crystal	theory	density [g/cm³]	energy above competing phases [meV/atom]	cohesive energy [eV/atom]	experiment
rock-salt RbH	DFT-PBE	2.59	-160	1.68	density = 2.6 g/cm³ (rock salt, direct determination), cohesive energy = 1.82 eV per atom